First-principles data

compound & case & method & remark & bond length Ir-H [Å] & shortest bond length Ir-Ir [Å] & longest bond length Ir-Ir [Å] \\
\hline
Ir(111) slab with a p(2×2) array of O adatoms in threefold fcc positions (¼ monolayer) & surface Ir atom (bonded to H and 9 Ir; 1.2 Å below the adsorbate-free surface's top heavy atom) beside reacted SiH4 (split into SiH2 (on Ir and O) and 2 × H (on Ir)), adsorption density 0.98 nm⁻² & r²SCAN+rVV10 & other products may be lower & 1.85 & 2.67 & 2.78 \\